[r2SCAN+rVV10] aluminum metaborate in P2₁/c: incompressibility = 76 GPa
[r2SCAN+rVV10] VTi₂NaO₆ in Cmcm: incompressibility = 83 GPa